At the r2SCAN-D4/SMD//B3LYP-D4 level, H3O⁺-assisted hydrolysis of Ga(OH)2(H2O)–AsH2 (a cluster mimicking GaAs) at the Ga–As bond in water (3 further explicit waters, etchant at 1 mol/L, hydrolysis) (remark: this method missed its lab check; the metal has fewer neighbors than in many solids, so may react far more easily than its film; the metal may hold too few waters; ωB97M-V's barriers on metals are below measured ones) shows a maximum Gibbs energy rise from the reactants or any minimum to a later transition state at 25 °C of 60.8 kJ mol⁻¹ and a log₁₀(k_TST/s⁻¹) per bond (25 °C, [etchant] = 1 M) of 2.1.

According to LC-ωPBE-D3(BJ)/SMD//B3LYP-D4, the aqueous cleavage of the Si-O bond of Si(OH)F2-OSi(OH)3 (a cluster model of SiO2) by HF2⁻ with NH4⁺ (3 further explicit waters, etchant at 1 mol/L, its parts already together, an alternative to the lowest path found, associative path) (remark: this method missed its lab check) has a maximum Gibbs energy rise from the reactants or any minimum to a later transition state at 25 °C of 38.1 kJ mol⁻¹.

According to ωB97M-V/C-PCM//B3LYP-D4, the cleavage of the Si–Si bond in the Si cluster model Si(SiH3)2(OH)-SiH3 by H3PO4 in water (3 further explicit waters, etchant at 1 mol/L, direct path with no adduct) (remark: this method missed its lab check) has a maximum Gibbs energy rise from the reactants or any minimum to a later transition state at 25 °C of 127.6 kJ mol⁻¹ and a log₁₀(k_TST/s⁻¹) per bond (25 °C, [etchant] = 1 M) of -9.6.

At the PBE0-D3(BJ)/SMD//B3LYP-D4 level, the aqueous cleavage of the Si-O bond of Si(OH)3-OAs(OH)2 (a cluster model of arsenic-doped oxide) by water (helped by H3PO4) (3 further explicit waters, etchant at 1 mol/L, associative path) (remark: this method missed its lab check) shows a maximum Gibbs energy rise from the reactants or any minimum to a later transition state at 25 °C of 68.4 kJ mol⁻¹ and a log₁₀(k_TST/s⁻¹) per bond (25 °C, [etchant] = 1 M) of 0.8.

According to ωB97M-V/C-PCM//B3LYP-D4, Si-Si bond cleavage by aqueous OH⁻ at SiH2-SiH2 in the SiH2(SiH2)3 ring cluster model of amorphous silicon (3 further explicit waters, etchant at 1 mol/L, direct path with no adduct) (remark: this method missed its lab check) has a maximum Gibbs energy rise from the reactants or any minimum to a later transition state at 25 °C of 49.9 kJ mol⁻¹ and a log₁₀(k_TST/s⁻¹) per bond (25 °C, [etchant] = 1 M) of 4.1.

At the LC-ωPBE-D3(BJ)/SMD//B3LYP-D4 level, Si–N bond cleavage in Si(CH2SiH3)(OH)2-NHSiH3 (a cluster model of SiCN) by OH⁻ in aqueous solution (3 further explicit waters, etchant at 1 mol/L, an alternative to the lowest path found, associative path) (remark: this method missed its lab check; ωB97M-V's Si-N barriers are far below those from measured etch rates) shows a maximum Gibbs energy rise from the reactants or any minimum to a later transition state at 25 °C of 76.0 kJ mol⁻¹.

According to r2SCAN-D4/SMD//B3LYP-D4, the aqueous cleavage of the Si-N bond of SiF3-NHSiH3 (a cluster model of silicon nitride) by acetic acid (3 further explicit waters, etchant at 1 mol/L, associative path) (remark: this method missed its lab check; ωB97M-V's Si-N barriers are far below those from measured etch rates) has an effective activation Gibbs energy at 25 °C (maximum rise above the lowest preceding minimum, reactants and off-path minima included) of 38.9 kJ mol⁻¹ and a log₁₀(k_TST/s⁻¹) per bond (25 °C, [etchant] = 1 M) of 6.0.

According to LC-ωPBE-D3(BJ)/SMD//B3LYP-D4, Si-N bond breaking in silicon nitride (modeled by the cluster Si(NHSiH3)2F-NHSiH3) by an aqueous etchant of HF plus H3PO4 (3 further explicit waters, etchant at 1 mol/L, its parts already together, associative path) (remark: this method missed its lab check; ωB97M-V's Si-N barriers are far below those from measured etch rates) has an effective activation Gibbs energy at 25 °C (maximum rise above the lowest preceding minimum, reactants and off-path minima included) of 78.6 kJ mol⁻¹ and a log₁₀(k_TST/s⁻¹) per bond (25 °C, [preassociated etchant] = 1 M) of -1.0.

According to ωB97M-V/C-PCM//B3LYP-D4, hydrolytic Si–O cleavage facilitated by aqueous H2PO4⁻ in a SiF3-OSi(OH)3 cluster representing SiO2 (3 further explicit waters, etchant at 1 mol/L, associative path) (remark: this method missed its lab check; a lower path may exist) has a maximum Gibbs energy rise from the reactants or any minimum to a later transition state at 25 °C of 56.2 kJ mol⁻¹ and a log₁₀(k_TST/s⁻¹) per bond (25 °C, [etchant] = 1 M) of 3.0.

At the ωB97M-V/SMD//B3LYP-D4 level, aqueous Si-O scission with H3PO4 as the etching species (Si(OSiH3)3-OSiH3 cluster for SiO2) (3 further explicit waters, etchant at 1 mol/L, associative path) (remark: this method missed its lab check) shows a maximum Gibbs energy rise from the reactants or any minimum to a later transition state at 25 °C of 76.4 kJ mol⁻¹, a log₁₀(k_TST/s⁻¹) per bond (25 °C, [etchant] = 1 M) of -0.6 and a log_10 of the second-order transition-state theory rate constant per bond in M⁻¹ s⁻¹ (25 °C, dilute limit) of -0.6.

According to PBE0-D3(BJ)/SMD//B3LYP-D4, the aqueous cleavage of the Si-Ge bond of Si(GeH3)(OH)2-GeH3 (a cluster model of SiGe) by water (helped by HF) (3 further explicit waters, etchant at 1 mol/L, direct path with no adduct) (remark: this method missed its lab check; ωB97M-V's barriers for Ge and SiGe are far above those from measured etch rates) has a maximum Gibbs energy rise from the reactants or any minimum to a later transition state at 25 °C of 81.5 kJ mol⁻¹ and a log₁₀(k_TST/s⁻¹) per bond (25 °C, [etchant] = 1 M) of -1.5.

At the PBE0-D3(BJ)/SMD//B3LYP-D4 level, the aqueous cleavage of the Ti-N bond of Ti(OH)3-NHTi(OH)3 (a cluster model of the oxidised surface of a nitride of Ti) by H3PO4 (3 further explicit waters, etchant at 1 mol/L, a path on which the metal first binds the new group) (remark: this method missed its lab check; the metal has fewer neighbors than in many solids, so may react far more easily than its film; the metal may hold too few waters; ωB97M-V's barriers on metals are below measured ones; forms with a further bridge, which can be much lower, were left out) shows a maximum Gibbs energy rise from the reactants or any minimum to a later transition state at 25 °C of 32.4 kJ mol⁻¹ and a log₁₀(k_TST/s⁻¹) per bond (25 °C, [etchant] = 1 M) of 7.1.

According to ωB97M-V/SMD//B3LYP-D4, the aqueous cleavage of the Sn-O bond of Sn(OH)3-OGa(OH)2(H2O) (a cluster model of an oxide of In, Ga, Zn or Sn, such as IGZO or ITO) by H2O2 (keeping its O-O bond) (3 further explicit waters, etchant at 1 mol/L, a path on which the metal first binds the new group) (remark: this method missed its lab check; the metal has fewer neighbors than in many solids, so may react far more easily than its film; the metal may hold too few waters; ωB97M-V's barriers on metals are below measured ones; forms with a further bridge, which can be much lower, were left out) has a maximum Gibbs energy rise from the reactants or any minimum to a later transition state at 25 °C of 52.2 kJ mol⁻¹ and a log₁₀(k_TST/s⁻¹) per bond (25 °C, [etchant] = 1 M) of 3.7.

According to LC-ωPBE-D3(BJ)/SMD//B3LYP-D4, the HF-facilitated reaction of water with Si(SiH3)(OH)2-SiH3 (a silicon cluster model) that breaks the Si–Si bond in aqueous solution (3 further explicit waters, etchant at 1 mol/L, an alternative to the lowest path found, associative path) (remark: this method missed its lab check) has a maximum Gibbs energy rise from the reactants or any minimum to a later transition state at 25 °C of 116.3 kJ mol⁻¹.

According to r2SCAN-D4/SMD//B3LYP-D4, the NH3-facilitated reaction of water with SiH2(SiH3)-SiH3 (a silicon cluster model) that breaks the Si–Si bond in aqueous solution (3 further explicit waters, etchant at 1 mol/L, associative path) (remark: this method missed its lab check) has a maximum Gibbs energy rise from the reactants or any minimum to a later transition state at 25 °C of 83.2 kJ mol⁻¹ and a log₁₀(k_TST/s⁻¹) per bond (25 °C, [etchant] = 1 M) of -1.8.

According to ωB97M-V/C-PCM//B3LYP-D4, Ga–P bond oxidation in Ga(OH)2(H2O)-PH2 (GaP model cluster) by aqueous HO2⁻ (3 further explicit waters, etchant at 1 mol/L, multistep oxidation) (remark: this method missed its lab check; B3LYP-D4 and ωB97M-V disagree, so the saddle may be misplaced; probably too high, as this functional overestimates saddles with a long O-O bond; the metal has fewer neighbors than in many solids, so may react far more easily than its film; the metal may hold too few waters; ωB97M-V's barriers on metals are below measured ones) has a maximum Gibbs energy rise from the reactants or any minimum to a later transition state at 25 °C of 112.5 kJ mol⁻¹ and a log₁₀(k_TST/s⁻¹) per bond (25 °C, [etchant] = 1 M) of -6.9.

According to ωB97M-V/C-PCM//B3LYP-D4, aqueous Ge–Ge bond scission in the Ge model cluster Ge(GeH3)(OH)2–GeH3 by HF (3 further explicit waters, etchant at 1 mol/L, associative path) (remark: this method missed its lab check; ωB97M-V's barriers for Ge and SiGe are far above those from measured etch rates) has a maximum Gibbs energy rise from the reactants or any minimum to a later transition state at 25 °C of 132.9 kJ mol⁻¹ and a log₁₀(k_TST/s⁻¹) per bond (25 °C, [etchant] = 1 M) of -10.5.

At the ωB97M-V/SMD//B3LYP-D4 level, the aqueous-phase reaction of HF and CH3COOH with the silicon cluster model Si(SiH3)(OH)2-SiH3 that breaks the Si–Si bond (3 further explicit waters, etchant at 1 mol/L, its parts already together, an alternative to the lowest path found, associative path) (remark: this method missed its lab check) shows a maximum Gibbs energy rise from the reactants or any minimum to a later transition state at 25 °C of 75.5 kJ mol⁻¹.

At the r2SCAN-D4/SMD//B3LYP-D4 level, the aqueous cleavage of the Si-O bond of Si(OSi(OH)3)2(OH)-OSi(OH)3 (a cluster model of SiO2) by OH⁻ (3 further explicit waters, etchant at 1 mol/L, an alternative to the lowest path found, associative path) (remark: this method missed its lab check) shows a maximum Gibbs energy rise from the reactants or any minimum to a later transition state at 25 °C of 72.2 kJ mol⁻¹.

According to ωB97M-V/C-PCM//B3LYP-D4, Si–N bond rupture upon H3PO4 attack on the silicon nitride model compound Si(NHSiH3)F2-NHSiH3 in aqueous media (3 further explicit waters, etchant at 1 mol/L, associative path) (remark: this method missed its lab check; ωB97M-V's Si-N barriers are far below those from measured etch rates) has a maximum Gibbs energy rise from the reactants or any minimum to a later transition state at 25 °C of 45.2 kJ mol⁻¹ and a log₁₀(k_TST/s⁻¹) per bond (25 °C, [etchant] = 1 M) of 4.9.

According to r2SCAN-D4/SMD//B3LYP-D4, the aqueous cleavage of the Si-Si bond of SiF-Si across the dimer of a nine-atom cage cut from Si(100) and capped with H (a cluster model of silicon) by HF (3 further explicit waters, etchant at 1 mol/L, associative path) (remark: this method missed its lab check) has a maximum Gibbs energy rise from the reactants or any minimum to a later transition state at 25 °C of 69.9 kJ mol⁻¹ and a log₁₀(k_TST/s⁻¹) per bond (25 °C, [etchant] = 1 M) of 0.5.

According to PBE0-D3(BJ)/SMD//B3LYP-D4, Si–O bond cleavage in Si(OH)3-OSiH3 (a cluster model of SiO2) by OH⁻ in aqueous solution (2 further explicit waters, etchant at 1 mol/L, associative path) (remark: this method missed its lab check) has a maximum Gibbs energy rise from the reactants or any minimum to a later transition state at 25 °C of 56.4 kJ mol⁻¹ and a log₁₀(k_TST/s⁻¹) per bond (25 °C, [etchant] = 1 M) of 2.9.

According to ωB97M-V/SMD//B3LYP-D4, the aqueous cleavage of the Si-N bond of Si(NHSiH3)2F-NHSiH3 (a cluster model of silicon nitride) by water (3 further explicit waters, in pure water, associative path) (remark: this method missed its lab check; ωB97M-V's Si-N barriers are far below those from measured etch rates) has a maximum Gibbs energy rise from the reactants or any minimum to a later transition state at 25 °C of 68.5 kJ mol⁻¹ and a log10 of the per-bond transition state theory rate in s⁻¹ at 25 °C in pure H2O of 0.8.

According to r2SCAN-D4/SMD//B3LYP-D4, the aqueous GeCl3-OGeH3 + F⁻ reaction (Ge–O cleavage, GeO2 cluster model) (3 further explicit waters, etchant at 1 mol/L, an alternative to the lowest path found, associative path) (remark: this method missed its lab check) has a maximum Gibbs energy rise from the reactants or any minimum to a later transition state at 25 °C of 49.6 kJ mol⁻¹.